Simulation summary

[r²SCAN+D4+SOC] InAl2As2Sb (I-4m2): formation enthalpy = -0.39 eV/atom
[SOGGA] MnTa2S6 (C2/m, No. 12), sheet, 1L nanosheet (remark: doubtful: it includes the strain energy of another functional's geometry): formation enthalpy = -0.88 eV/atom
[PBEsol] ScZrGe (P4/nmm, No. 129): formation enthalpy = -0.73 eV/atom
[vdW-DF-cx] Nb2CuZn3 (P63/mmc, No. 194) (remark: doubtful: it includes the strain energy of another functional's geometry): formation enthalpy = -0.11 eV/atom
[BEEF-vdW] Ga4N3P (R3m) (remark: doubtful: it includes the strain energy of another functional's geometry): formation enthalpy = -0.23 eV/atom
[r²SCAN+D3(BJ)] Ba3MgGe2 (Ibam, No. 72): formation enthalpy = -0.58 eV/atom
[MS1] TaV5C6 (C2/m, No. 12) (remark: doubtful: it includes the strain energy of another functional's geometry): formation enthalpy = -0.43 eV/atom
[LDA] ordered Sn1.5Si0.5S3 (R3, No. 146): formation enthalpy = -0.60 eV/atom
[optPBE-vdW] Na3Ba3As2Bi (P-62m, No. 189) (remark: doubtful: it includes the strain energy of another functional's geometry): formation enthalpy = -0.91 eV/atom
[SCAN+rVV10] WPt3 (P63/mmc, No. 194) (remark: doubtful: it includes the strain energy of another functional's geometry): formation enthalpy = -0.29 eV/atom
[r²SCAN-L] Ba2Ag6In (P-3m1, No. 164): formation enthalpy = -0.21 eV/atom
[PET-MAD-S 1.6 (machine-learned potential)] ScIrGa (Pnma, No. 62): formation enthalpy = -0.94 eV/atom
[r²SCAN+SOC] Fr3YLu2S6 (C2/m): formation enthalpy = -2.08 eV/atom
[LDA] ordered CsMg0.5Cd0.5Sb0.75As0.25 (Fmm2, No. 42): formation enthalpy = -0.63 eV/atom
[r²SCAN+D3(BJ)+SOC] Sc2InN3 (Pmmn, No. 59): formation enthalpy = -1.49 eV/atom
[r2SCAN] CaMnRhP2 (I-4m2, No. 119) (remark: doubtful: it includes the strain energy of another functional's geometry): formation enthalpy = -0.88 eV/atom
[HSE06] K2MgGeS4 (I-42m, No. 121): formation enthalpy = -1.13 eV/atom
[r2SCAN] HfTiNbN3 (P3m1, No. 156): formation enthalpy = -1.65 eV/atom
[PET-OMAD-S (machine-learned potential)] Ti3Cu2Al4 (C2/m): formation enthalpy = -0.34 eV/atom
[r2SCAN] Ba2PtAs2 (C2/m, No. 12): formation enthalpy = -1.18 eV/atom
[PBEsol] Nb2CoSi2 (C2/m, No. 12): formation enthalpy = -0.75 eV/atom
[LDA] CrPt2Al (P4/mmm, No. 123) (remark: doubtful: it includes the strain energy of another functional's geometry): formation enthalpy = -0.49 eV/atom
[HSE06] Ba3LaY3O9 (R3, No. 146): formation enthalpy = -3.31 eV/atom
[GAM] Ag3GeS4 (Pmn21, No. 31) (remark: doubtful: it includes the strain energy of another functional's geometry): formation enthalpy = -0.10 eV/atom